Crystal & Symmetry & Case & Method & Remark & Result \\
\hline
Hf$_{4}$WN$_{4}$ & I4/m & - & DFT (r2SCAN) & - & formation enthalpy -1.6 eV/atom \\
Cu$_{2}$CdSiSe$_{4}$ & I$\bar{4}$2m & - & PET-MAD-S 1.6+D3(BJ) (machine-learned potential) & without LO-TO splitting & highest optical phonon frequency at Γ 404 cm⁻¹ \\
HfNbMn3Ge4 & Fmm2 & - & MACE-MPA-0 (machine-learned potential) & without LO-TO splitting & highest optical phonon frequency at Γ 274 cm⁻¹ \\
ordered MgSb$_{0.5}$As$_{1.5}$ & Cmc2$_{1}$ & - & DFT (r2SCAN) & - & Debye temperature from elastic constants 248.6 K \\
CsCl-type CoSi & - & in the ferromagnetic phase & rVV10 & - & density of states N(E) averaged over approximately E$_{F}$ ± 0.4 eV 0.664 states/eV per atom; spin polarisation near the Fermi level -46.10 %; largest on-site spin moment 0.638 μB \\
CsRbNiC$_{2}$ & P$\bar{6}$m2 & - & DFT (LDA) & - & V/N 23 Å³ per atom \\
K2NaLaF6 & P4/mbm & - & SCAN & doubtful: it includes the strain energy of another functional's geometry & energy relative to the I4/m ordering 35.77 meV atom⁻¹ \\
Rh$_{4}$NiCu & P3m1 & -2.4% [0001] uniaxial strain, lateral dimensions fixed & SCAN+rVV10 & - & computed E$_{gap}$ 0.0 eV \\